DFT results

According to r²SCAN, orthorhombic KOCN (space group Ima2) has an effective mass of holes in the c direction of 2.0 m₀, an effective hole mass parallel to b of 2.0 m₀ and a mh* (∥ a) of 26 m₀.
According to r2SCAN+U, trigonal UBaRbI6 (space group P-31c) has an on-site magnetic moment m_U of 2.87 Bohr magnetons.
According to r²SCAN, tetragonal Al3Ga4PdLa2 (space group P-4m2) has a lanthanum 5d occupation number per atom of 2.2, a centroid of the occupied La 5d PDOS (EF = 0) of -2.40 eV, a lanthanum 4f occupation number per atom of 0.2, a centroid of the occupied La 4f PDOS (EF = 0) of -1.66 eV, a palladium 4d occupation number per atom of 9.3 and a centroid of the occupied Pd 4d PDOS (EF = 0) of -3.14 eV.
According to r2SCAN+rVV10, monoclinic PbRb2SeS (space group P2_1/m) has a VBM-referenced center of mass of the occupied Se 4p partial DOS of -1.47 eV, a sulfur 3p occupation number per atom of 5.1 and a VBM-referenced center of mass of the occupied S 3p partial DOS of -1.38 eV.
According to r²SCAN, Pd5PbSi (space group P4/mmm) has an ε2^inter(3 eV) of 11 and an ε2^inter(5 eV) of 5.9.
At the r2SCAN+U level, RbTl2WF6 (space group C2/m) shows an effective valence band density of states (300 K) of 9e+20 cm⁻³, a VB1–VB2 splitting in the spin channel of the VBM of 0.08 eV and an energy separation between the spin-up and spin-down valence-band maxima of 2.76 eV.
According to r²SCAN, SmAuSn (space group P63mc) has a rigidity modulus of 46.1 GPa, a Young's modulus of 117 GPa, a Poisson's coefficient ν of 0.27, a density of 10.6 g/cc, a bulk modulus of 82.3 GPa and an AU of 0.23.
According to r²SCAN, orthorhombic Ni2TaZr (space group Amm2) has a C44 of 6.1 GPa, a C55 of 112 GPa and a C66 of 84.2 GPa.
According to r²SCAN, monoclinic AlAu2Pd8 (space group C2/m) has a N(EF) including spin-orbit coupling of 0.84 per eV per atom.
According to r²SCAN, orthorhombic Ga3Pt5Ba (space group Cmcm) has an optical absorption per unit volume of a small spherical particle in water between 400 and 700 nm of 19 μm²/μm³ and an optical absorption per unit volume of a small spherical particle in water between 700 and 1350 nm of 5.7 μm²/μm³.
According to r2SCAN shifted to the HSE06 gap, rhombohedral Rh5Ca6O15 (space group R32) has an ordinary index no at 589 nm (E ⊥ c) of 2.07 and a n (E ∥ c, λ = 589 nm) of 1.31.
According to r²SCAN, Ca4Mg3Zn2 (space group C2/m) has a bare intraband plasma frequency ħω_p of 3.81 eV, a minimum principal-axis bare plasma energy ħω_p,min of 2.98 eV, a lowest plasmon excitation energy of 10.16 eV, a LSPR quality factor −ε′/ε″ (λ = 633 nm) of 1.4, a solar-weighted absorptance of an optically thick sample of 24 % and a T_lum (film thickness 10 nm) of 42 %.
According to r²SCAN, orthorhombic HfY2N3 (space group Immm) has an enthalpy of formation of -1.96 eV/atom.
According to r²SCAN, tetragonal ZnAg3 (space group I4/mmm) has a reflectivity (450 nm) of 56 %, a reflectivity (550 nm) of 93 %, a reflectivity (633 nm) of 95 % and a reflectivity (650 nm) of 95 %.
At the HSE level, trigonal PdHgTeO6 (space group P-31c) shows a calculated Eg of 2.85 eV.
According to r2SCAN+rVV10, hexagonal Sr3Na3Sb2As (space group P-62m) has a convex hull distance ΔE_hull of 9 meV atom⁻¹, a cohesion energy of 3.02 eV/atom, a density of 4.00 g/cc and a formation energy with SOC of -1.036 eV/atom.
According to r2SCAN+rVV10, orthorhombic C6HCl6N (space group Pbcm) has an enthalpy of formation of -0.11 eV/atom.
According to r2SCAN+U+rVV10, hexagonal NiFrCl3 (space group P6_3/mmc) has a mh* (ab plane) of 5.0 m₀ and an effective mass of holes in the c direction of 2.9 m₀.
At the r²SCAN level, BaAu5In2 (space group Immm) shows a barium electric field gradient (Vzz) of 7.63 ×10²¹ V/m², an EFG asymmetry parameter η at the Ba site of 0.45, an unsigned quadrupole coupling constant (QCC) of Ba of 43.5 MHz, a highest NQR transition frequency for Ba of 22.5 MHz, an indium electric field gradient (Vzz) of 12.5 ×10²¹ V/m² and an EFG asymmetry parameter η at the In site of 0.85.
According to r2SCAN+rVV10, trigonal Ca2BaAs2 (space group P-3m1) has a C11 of 70.8 GPa, a C12 of 31.3 GPa, a C13 of 26.6 GPa, a C33 of 54.1 GPa, a C44 of 31.7 GPa and a C14 of -1.7 GPa.
According to r2SCAN+rVV10, orthorhombic CdLiRb2Br5 (space group Cmc2_1) has an electron density-of-states effective mass of 0.44 m₀, a NC (300 K) of 7.3e+18 cm⁻³, an energy distance from the lowest conduction band to the next of 0.44 eV, a hole effective mass mp* of 3.5 m₀, a valence-band density-of-states effective mass of 5.8 m₀ and an effective valence band density of states (300 K) of 3.5e+20 cm⁻³.
At the r²SCAN level, La2NiAu (space group Pmn21) shows a Ni–Au nearest-neighbor distance of 2.92 angstrom and a La–Ni nearest-neighbor distance of 3.00 angstrom.
According to r²SCAN, InTa(PO4)2 (space group C2/m) has a calculated smallest direct gap of 2.94 eV and a calculated energy gap including spin-orbit interaction of 2.80 eV.
According to r²SCAN, the 193Ir Mössbauer effect in orthorhombic Ir5Ca2Si4 (space group Fmmm) has a mean isomer shift δ with respect to metallic iridium of 0.08 mm/s.
At the r²SCAN level, hexagonal SnCoSc3 (space group P6_3/mmc) shows a Sc–Co nearest-neighbor distance of 2.44 angstrom and a Sc–Sn nearest-neighbor distance of 3.17 angstrom.
According to r²SCAN, rhombohedral Pt3Li2Sb2 (space group R3m) has a DOS at the Fermi level of 0.43 per eV per atom.
At the r²SCAN level, monoclinic Sn3InRh2Ca2 (space group Cm) shows a bare intraband plasma frequency ħω_p of 4.30 eV, a minimum principal-axis bare plasma energy ħω_p,min of 3.72 eV, a lowest plasmon excitation energy of 12.99 eV, a solar-weighted absorptance of an optically thick sample of 44 %, a T_lum (film thickness 10 nm) of 33 % and a width of the hyperbolic region of 0.00 eV.
At the r²SCAN level, hexagonal Pt3Pr7 (space group P6_3mc) shows an avg. Bader charge (Pr) of 0.94 e and an avg. Bader charge (Pt) of -2.19 e.
At the r2SCAN with spin–orbit coupling level, tetragonal ZrLa2N2S2 (space group I4/mmm) shows a r²SCAN energy gap with spin-orbit interaction of 0.97 eV.
According to r2SCAN+rVV10, monoclinic PuAc2Rb3Se6 (space group C2/m) has an enthalpy of formation of -2.00 eV/atom.
At the r2SCAN with spin–orbit coupling level, tetragonal Al4GaCuSe8 (space group P-42m) shows an energy separation of the spin-split valence bands of 0.00 meV, a conduction-band spin splitting Δc of 0.00 meV and a spin-splitting coefficient αCB of 0.06 eV Å.
At the r²SCAN level, triclinic Ru4Mn2Y3 (space group P-1) shows an yttrium 4d occupation number per atom of 2.1, a centroid of the occupied Y 4d PDOS (EF = 0) of -2.09 eV, a manganese 3d occupation number per atom of 5.5, a centroid of the occupied Mn 3d PDOS (EF = 0) of -2.90 eV, a ruthenium 4d occupation number per atom of 7.4 and a centroid of the occupied Ru 4d PDOS (EF = 0) of -2.23 eV.